First-principles data

Rb2FeF7 (I4/mmm) was studied in r2SCAN+U, where its volumetric mass density equals 3.72 g/cc and its energy above the lowest-energy combination of other phases equals 64 meV atom⁻¹.